{"compound": "EuPO4", "space_group": "P21/c", "method": "B3LYP", "spin moment of Eu [μB]": 5.92}
{"compound": "EuO", "space_group": "Fm-3m", "experiment": "ordered moment = 6.9 μB (rock salt, for Eu)", "method": "vdW-DF3-opt2", "spin moment of Eu [μB]": 6.54}
{"compound": "EuMnO3", "space_group": "Pnma", "method": "BEEF-vdW", "spin moment of Eu [μB]": 6.36, "spin moment of Mn [μB]": 2.89}
{"compound": "rock-salt europium sulphide", "method": "DFT (r2SCAN)", "spin moment of Eu [μB]": 6.79}
{"compound": "Li₂EuGeS₄", "space_group": "I4̄2m, tetragonal", "method": "DFT (r2SCAN)", "spin moment of Eu [μB]": 6.85}
{"compound": "tetragonal europium(III) vanadate", "space_group": "I4₁/amd, tetragonal", "method": "rev-vdW-DF2", "spin moment of Eu [μB]": 6.01}
{"compound": "europium oxysulfate", "space_group": "C2/c, monoclinic", "method": "r2SCAN0", "spin moment of Eu [μB]": 5.90, "spin moment of O [μB]": 0.05}
{"compound": "EuCdGeS4", "space_group": "Ama2", "method": "AM05", "spin moment of Eu [μB]": 6.74}
{"compound": "europium", "space_group": "Im3̄m, cubic", "experiment": "Eu (bcc, Im-3m): ordered moment = 5.9 μB (for Eu, neutron diffraction)", "method": "HSEsol", "spin moment of Eu [μB]": 7.25}
{"compound": "EuIrGe3", "space_group": "I4mm", "method": "r2SCAN+D3", "spin moment of Eu [μB]": 6.75}
{"compound": "Eu3S4", "space_group": "I-43d", "method": "B3LYP", "spin moment of Eu [μB]": 6.42}
{"compound": "EuB6", "space_group": "Pm-3m", "method": "DFT (PBE)", "spin moment of Eu [μB]": 6.66}
{"compound": "KEuSiS4", "space_group": "P21", "method": "RPBE", "spin moment of Eu [μB]": 6.41}
{"compound": "europic fluoride", "space_group": "Pnma, orthorhombic", "method": "LAK", "spin moment of Eu [μB]": 5.96}
{"compound": "EuZn₂P₂", "space_group": "P3̄m1, trigonal", "method": "rev-vdW-DF2", "spin moment of Eu [μB]": 6.70}
{"compound": "Eu₂ZnGe₂OS₆", "space_group": "P4̄2₁m, tetragonal", "method": "RPBE", "spin moment of Eu [μB]": 6.79}